{"compound": "monoclinic zirconium(IV) oxide", "space_group": "P21/c", "system": "pair made of a substitutional Nb impurity at the Zr site and a substitutional Ga impurity at the Zr site", "method": "PBE0", "(+/0) level relative to the valence band maximum [eV]": 0.94, "(0/−) level relative to the valence band maximum [eV]": 4.46, "(−/2−) level relative to the valence band maximum [eV]": 5.00}
{"compound": "hafnium(IV) oxide", "space_group": "Pca21", "system": "pair made of the O vacancy and a substitutional F impurity at the O site", "method": "HSE06", "(3+/2+) level relative to the valence band maximum [eV]": 3.61, "(3+/2+) level's depth below the conduction band minimum [eV]": 2.47, "(2+/+) level relative to the valence band maximum [eV]": 3.74, "(2+/+) level's depth below the conduction band minimum [eV]": 2.35, "(+/0) level relative to the valence band maximum [eV]": 5.08, "(+/0) level's depth below the conduction band minimum [eV]": 1.01}
{"compound": "ordered Ga0.25Al0.75Sb", "space_group": "P-43m", "system": "substitutional C impurity at the Sb site", "method": "HSE06", "(0/−) level relative to the valence band maximum [eV]": 0.04, "(0/−) level's depth below the conduction band minimum [eV]": 1.08}
{"compound": "hafnium(IV) silicate", "space_group": "I41/amd", "system": "antisite Si on the Hf sublattice", "method": "HSE06", "remark": "the host may rearrange around Si_Hf(+2)", "(2+/+) level relative to the valence band maximum [eV]": 0.39, "(2+/+) level's depth below the conduction band minimum [eV]": 6.85}
{"compound": "ordered Mg0.25Hg0.75Se", "space_group": "P-43m", "system": "substitutional Li impurity at the Mg site", "method": "r2SCAN+rVV10 with HSE06 band edges", "remark": "further charges may be stable", "(+/−) level relative to the valence band maximum [eV]": 0.07, "(+/−) level's depth below the conduction band minimum [eV]": 0.69}
{"compound": "KNaTe", "space_group": "Pnma", "system": "native Te interstitial", "method": "HSE06", "(2+/+) level relative to the valence band maximum [eV]": 0.16, "(2+/+) level's depth below the conduction band minimum [eV]": 2.73, "(+/0) level relative to the valence band maximum [eV]": 0.33, "(+/0) level's depth below the conduction band minimum [eV]": 2.57, "(0/2−) level relative to the valence band maximum [eV]": 2.66, "(0/2−) level's depth below the conduction band minimum [eV]": 0.23}
{"compound": "yttrium oxytungstate", "space_group": "P212121", "system": "substitutional Nb impurity at the W site", "method": "r2SCAN with HSE06 band edges", "(0/−) level relative to the valence band maximum [eV]": 1.24, "(0/−) level's depth below the conduction band minimum [eV]": 3.74}
{"compound": "Ca2VO4Cl", "space_group": "Pbcm", "system": "antisite Ca on the vanadium sublattice", "method": "r2SCAN with HSE06 band edges", "(3+/2+) level relative to the valence band maximum [eV]": 0.95, "(3+/2+) level's depth below the conduction band minimum [eV]": 3.98, "(2+/+) level relative to the valence band maximum [eV]": 1.40, "(2+/+) level's depth below the conduction band minimum [eV]": 3.53, "(+/0) level relative to the valence band maximum [eV]": 1.66, "(+/0) level's depth below the conduction band minimum [eV]": 3.27}
{"compound": "Ca2HfZrO6", "space_group": "P21/c", "system": "Ca vacancy", "method": "DD-RSH-CAM", "remark": "further charges may be stable", "(−/2−) level relative to the valence band maximum [eV]": 2.18, "(−/2−) level's depth below the conduction band minimum [eV]": 5.07}
{"compound": "A-lanthanum sesquioxide", "system": "pair made of the La vacancy and a substitutional Ge impurity at the La site", "method": "r2SCAN", "remark": "the host may rearrange around Ge_La–v_La(-4); Ge_La–v_La(-4) may not be converged; some electrons of Ge_La–v_La(-6) may be the host's own; Ge_La–v_La(-6) may not be converged; Ge_La–v_La can rearrange into a lower defect; the host may rearrange around Ge_La–v_La(-6)", "(4−/6−) level relative to the valence band maximum [eV]": 4.22}
{"compound": "Mg2Te2O7", "space_group": "Cm", "system": "Cl on O's site, site 4b at 0.39 0.19 0.68", "method": "DD-RSH-CAM", "(+/−) level relative to the valence band maximum [eV]": 3.33, "(+/−) level's depth below the conduction band minimum [eV]": 2.83}
{"compound": "Ba7Zr(BO3)6", "space_group": "R-3", "system": "substitutional Be impurity at the B site", "method": "r2SCAN with HSE06 band edges", "(+/0) level relative to the valence band maximum [eV]": 0.47, "(+/0) level's depth below the conduction band minimum [eV]": 5.27, "(0/−) level relative to the valence band maximum [eV]": 1.33, "(0/−) level's depth below the conduction band minimum [eV]": 4.41}
{"compound": "molybdenite (moly disulfide)", "space_group": "P63/mmc", "system": "pair made of the S vacancy and a substitutional N impurity at the S site", "method": "r2SCAN", "(+/0) level relative to the valence band maximum [eV]": 0.06, "(0/−) level relative to the valence band maximum [eV]": 0.54}
{"compound": "K2AgSb3O9", "space_group": "Pn-3", "system": "O vacancy, site 12f at 0.61 0.25 0.25", "method": "HSE06", "remark": "further charges may be stable", "(2+/+) level relative to the valence band maximum [eV]": 1.64, "(2+/+) level's depth below the conduction band minimum [eV]": 1.27, "(+/0) level relative to the valence band maximum [eV]": 1.76, "(+/0) level's depth below the conduction band minimum [eV]": 1.16}
{"compound": "La(CN2)Cl", "space_group": "P21/m", "system": "interstitial La", "method": "DD-RSH-CAM", "(3+/2+) level relative to the valence band maximum [eV]": 3.50, "(3+/2+) level's depth below the conduction band minimum [eV]": 2.06}
{"compound": "La3Au3Bi4", "space_group": "I-43d", "system": "native Au interstitial", "method": "r2SCAN+rVV10 with HSE06 band edges", "(+/0) level relative to the valence band maximum [eV]": 0.77, "(+/0) level's depth below the conduction band minimum [eV]": 0.00}